Computed values

W2RhIr5 [Amm2]; DFT-r2SCAN; 5d-projected electron count per W site in the occupied bands: 4.8; mean energy of the filled tungsten 5d states measured from the Fermi level: -4.01 eV; 4d-projected electron count per Rh site in the occupied bands: 8.2; mean energy of the filled rhodium 4d states measured from the Fermi level: -3.73 eV; 5d-projected electron count per Ir site in the occupied bands: 7.8; mean energy of the filled iridium 5d states measured from the Fermi level: -4.17 eV
Hf4Au2CN [P-3m1]; DFT-r2SCAN; 5d-projected electron count per Hf site in the occupied bands: 2.8; mean energy of the filled hafnium 5d states measured from the Fermi level: -2.94 eV; 5d-projected electron count per Au site in the occupied bands: 9.5; mean energy of the filled gold 5d states measured from the Fermi level: -4.83 eV; 2p-projected electron count per C site in the occupied bands: 3.4; mean energy of the filled carbon 2p states measured from the Fermi level: -3.43 eV
C18H48GeSi4 [R3]; r2SCAN+rVV10; 4s-projected electron count per Ge site in the occupied bands: 1.1; occupied Ge 4s band center relative to the valence band maximum: -7.17 eV; 4p-projected electron count per Ge site in the occupied bands: 2.2; 3p-projected electron count per Si site in the occupied bands: 2.3; 2p-projected electron count per C site in the occupied bands: 3.5; occupied C 2p band center relative to the valence band maximum: -3.93 eV
CsPb2ScBr8 [P-1]; r2SCAN+rVV10; 4p-projected electron count per Br site in the occupied bands: 5.4; occupied Br 4p band center relative to the valence band maximum: -1.52 eV
BaTeO3 [P21/c]; r2SCAN+rVV10; 5p-projected electron count per Ba site in the occupied bands: 5.9; occupied Ba 5p band center relative to the valence band maximum: -10.62 eV; 5s-projected electron count per Te site in the occupied bands: 1.3; occupied Te 5s band center relative to the valence band maximum: -7.75 eV; 5p-projected electron count per Te site in the occupied bands: 2.0; occupied Te 5p band center relative to the valence band maximum: -3.75 eV
Sc5AlSb2 [I4/mcm]; DFT-r2SCAN; 5p-projected electron count per Sb site in the occupied bands: 4.0; mean energy of the filled antimony 5p states measured from the Fermi level: -3.41 eV
ordered TiIn0.2Al0.8 [P4/mmm]; DFT-r2SCAN; 3d-projected electron count per Ti site in the occupied bands: 3.0; mean energy of the filled titanium 3d states measured from the Fermi level: -1.35 eV; 5s-projected electron count per In site in the occupied bands: 1.0; mean energy of the filled indium 5s states measured from the Fermi level: -6.42 eV; 5p-projected electron count per In site in the occupied bands: 2.4; mean energy of the filled indium 5p states measured from the Fermi level: -3.32 eV
K2CeYTe4 [P2/m]; r2SCAN+rVV10; 5s-projected electron count per Te site in the occupied bands: 1.7; occupied Te 5s band center relative to the valence band maximum: -10.60 eV; 5p-projected electron count per Te site in the occupied bands: 4.8; occupied Te 5p band center relative to the valence band maximum: -2.19 eV